Calculated properties

RbAl9Ti2O18 (P-3m1, no. 164) by r²SCAN => G-modulus 32 GPa, E 79 GPa